DFT results

| crystal | symmetry | method | lowest optical phonon at the zone centre (negative if imaginary) [cm⁻¹] |
|---|---|---|---|
| SrRuGe3 | I4mm | PET-OMat-S (machine-learned potential) | 92.43 |
| hexagonal TiNiGa | P-62m | r2SCAN | 131.0 |